DFT results

r2SCAN+U predicts that FeSiO3 (space group Pbca) has a calculated smallest direct gap of 2.66 eV. hybrid DFT (HSE06) gives CuGaTiSe3 (space group Cmcm, no. 63) a calculated smallest direct gap of 0.28 eV, a calculated E_gap with SO coupling of 0.22 eV and a calculated lowest direct energy gap with spin–orbit effects of 0.27 eV. hybrid DFT (HSE06) predicts that MgCd2UO6 (space group P2_1/c, no. 14) has a calculated smallest direct gap of 3.54 eV, a calculated E_gap with SO coupling of 3.32 eV and a calculated lowest direct energy gap with spin–orbit effects of 3.34 eV. hybrid DFT (HSE06) gives Na2TlAsCl6 (space group R3, no. 146) a calculated smallest direct gap of 3.80 eV, a calculated E_gap with SO coupling of 3.51 eV and a calculated lowest direct energy gap with spin–orbit effects of 3.54 eV. hybrid DFT (HSE06) gives Co2Ti3V(PO4)6 (space group P1, no. 1) a calculated smallest direct gap of 1.48 eV. hybrid DFT (HSE06) gives RbLaNb2O7 (space group Imma, no. 74) a calculated smallest direct gap of 3.47 eV and a calculated E_gap with SO coupling of 3.43 eV. hybrid DFT (HSE06) gives RbNdW2O8 (space group C2/c, no. 15) (remark: 4f levels left out) a calculated smallest direct gap of 5.31 eV, a calculated E_gap with SO coupling of 5.25 eV and a calculated lowest direct energy gap with spin–orbit effects of 5.26 eV. hybrid DFT (HSE06) predicts that C30H22Cl2CuN2O12 (space group P-1) has a calculated smallest direct gap of 3.57 eV. hybrid DFT (HSE06) predicts that Rb2N2Cl (space group C2/m, no. 12) has a calculated smallest direct gap of 1.80 eV. hybrid DFT (HSE06) gives C15H15N3O3S (space group P-1) a calculated smallest direct gap of 4.19 eV and a calculated E_gap with SO coupling of 4.15 eV. hybrid DFT (HSE06) predicts that Ba2PoO5 (space group C2/c, no. 15) has a calculated smallest direct gap of 2.79 eV, a calculated E_gap with SO coupling of 2.75 eV and a calculated lowest direct energy gap with spin–orbit effects of 2.83 eV. hybrid DFT (HSE06) predicts that La2HfO5 (space group C2/c, no. 15) has a calculated smallest direct gap of 4.90 eV, a calculated E_gap with SO coupling of 4.85 eV and a calculated lowest direct energy gap with spin–orbit effects of 4.88 eV.